compound; symmetry; case; method; result; expt.
Na2Li2B2O5; Cmcm; -; HISS; "band gap calculated with HISS 7.24 eV; calculated HISS minimum direct gap minus fundamental gap 0.00 eV"; -
monoclinic LaBO3; -; -; HSE06; net magnetic moment μ 0.00 μB per atom; -
Cu2CdSiSe3S; Cm; -; r2SCAN; volume per atom 21.5 A^3/atom; -
SrSCl; Immm; -; HSE06; calculated band gap 3.12 eV; -
N2O(111) slab; Pnma; -; r²SCAN+rVV10; surface energy σ 0.09 J/m²; -
ordered ScSe0.75S0.25; Pm-3m; -; r2SCAN; volume per atom 19.7 A^3/atom; -
HoBi(AsO4)2(310) slab; I-4m2; -; r2SCAN; surface energy σ 0.73 J/m²; -
Sc3CuGa3; C2/m; -; r2SCAN; "density 5.25 g/cm³; energy above the convex hull of competing phases 11 meV atom⁻¹; cohesive energy Ec 4.12 eV atom⁻¹; D(EF) 0.63 per eV per atom"; -
SrZn2As2; P-3m1; -; HSE06; "calculated lowest direct bandgap 1.10 eV; density 5.40 g/cm³; energy above the convex hull of competing phases -96 meV atom⁻¹"; -
PbNb2O6; C2/c; temperature: 300; HSE06; "highest principal lattice thermal conductivity at room temperature from the Peierls–Boltzmann equation with the HSE06 hybrid functional 3.37 W m⁻¹ K⁻¹; average isotopically pure lattice thermal conductivity at room temperature (BTE, HSE06) 2.70 W m⁻¹ K⁻¹; HSE06-BTE ratio of four-phonon to total scattering for heat-conducting modes at room temperature 9.1 %; mean free path above which phonons carry half of the heat at room temperature (Boltzmann transport, HSE06) 10.4 nm; a-axis lattice thermal conductivity at room temperature (BTE, HSE06) 2.43 W m⁻¹ K⁻¹; κph,b (300 K, HSE06 BTE) 2.51 W m⁻¹ K⁻¹"; -
RbSb2Se4; P-1; -; r2SCAN; formation energy from the elements -0.59 eV atom⁻¹; -
Hf3SiO8; P-43m; temperature: 300, mass of: Hf, mass: 91.2; Boltzmann equation in r²SCAN, with Hf's mass set to 91.2; "directionally averaged κL at room temperature from the r2SCAN phonon BTE with one element's mass altered 6.33 W m⁻¹ K⁻¹; lattice thermal conductivity along the most conductive direction at room temperature (BTE, r2SCAN, atomic mass of one element changed) 6.33 W m⁻¹ K⁻¹; minimum over directions of the lattice thermal conductivity κl at room temperature from r2SCAN Boltzmann transport with mass substitution on one element 6.33 W m⁻¹ K⁻¹; r2SCAN-BTE phonon thermal conductivity anisotropy factor (highest/lowest direction) at room temperature after changing the atomic mass of one element 1.00; orientationally averaged lattice thermal conductivity κl at room temperature with monoisotopic elements and mass substitution on one species (Peierls–Boltzmann equation, r2SCAN) 6.34 W m⁻¹ K⁻¹; mean phonon Γ/ω at room temperature (r2SCAN BTE, atomic mass of one species altered) 2.00 %"; -
Mg2PtGa(10-11) slab; P6_3/mmc; -; r2SCAN; surface energy σ 1.22 J/m²; -
PdAg; Pm-3m; (211) surface; r2SCAN; surface energy σ 1.36 J/m²; -
ilmenite MgTiO3; -; -; Boltzmann equation in the hybrid HSE06; "coherence fraction κC/κL at room temperature (HSE06, BTE) 5.22 %; lattice thermal conductivity anisotropy ratio κ_max/κ_min at room temperature (BTE, HSE06) 1.09; κL along the lowest-κ direction at room temperature (HSE06, BTE) 10.47 W m⁻¹ K⁻¹; mode-averaged relative phonon linewidth ⟨Γ/ω⟩ (HSE06 + BTE, 300 K) 1.92 %; average lattice thermal conductivity at room temperature (HSE06) 11.1 W m⁻¹ K⁻¹"; thermal conductivity 6.7 W/(m K) (ceramic, 298 K, 1.7% porosity)
La4Te3(211) slab; I-43d; -; r2SCAN; surface energy σ 0.80 J/m²; -